Calculated properties

| Formula | Symmetry | Case | Theory | Remark | Net spin moment of the cell [μB] | Largest spin moment on one atom [μB] |
|---|---|---|---|---|---|---|
| InAl2As3 | P3m1 | Si substituting for Al (site 2 of 2), 1 in 8 | HSE | doubtful | 0.000 | 0.000 |
| ordered Na0.5Li0.5NbO3 | R3, no. 146 | Zn-for-Li substitution (Zn_Li), 1/4 substitution | LDA+U | doubtful | 0.022 | 0.004 |
| Ti4LaSr2NaO12 | P-42m, no. 111 | neutral Ti-on-Sr antisite (Ti_Sr) (20-fold site), calculated in a cell of 40 atoms | PBEsol+U | - | 2 | 0.663 |
| 4H-GeC | P63mc | neutral C vacancy (site 1 of 2), under -2% of biaxial strain in the (0001) plane, 32-atom cell | HSE06+D3(BJ) | doubtful | 0.500 | 0.138 |
| Sc2InAl2N5 | R-3m | Mg substituting for Sc, 25% Mg | vdW-DF-C09 | doubtful | 0.224 | 0.118 |
| ordered Sn1.5GeSi0.5N4 | Pm, no. 6 | Bi-for-Sn substitution (Bi_Sn) (site 3 of 3), 1/9 substitution | GGA-PBE | doubtful: the moment doesn't fit the electron count, so bands are partly filled on this k-mesh | 0.889 | 0.193 |
| SnHfS4 | P3m1, no. 156 | P-for-S substitution (P_S) (site 3 of 4), 6.25% P-doped | LDA | - | 0.979 | 0.388 |
| LaOH | P4/nmm, no. 129 | N-for-O substitution (N_O), 6.25% N-doped | GGA-PBE | - | 0.999 | 0.432 |
| 1T-stannic sulfide | - | Sb-for-Sn substitution (Sb_Sn), 1/9 substitution | PBE+D3 | doubtful | 0.316 | 0.042 |
| Cd6SSe5 | Cm, no. 8 | neutral Cd vacancy (V_Cd) (site 2 of 6), calculated in a cell of 24 atoms | PBEsol+D3(BJ) | doubtful: the moment doesn't fit the electron count, so bands are partly filled on this k-mesh | 1.458 | 0.319 |
| cubic perovskite potassium trifluoronickelate | Pm-3m, no. 221 | Bi-for-Ni substitution (Bi_Ni), 1/6 substitution | GGA-PBE | doubtful: the moment doesn't fit the electron count, so bands are partly filled on this k-mesh | 1.426 | 1.524 |
| matlockite-type lanthanum oxide chloride | - | S-for-Cl substitution (S_Cl), 1/8 substitution | WC | - | 1 | 0.633 |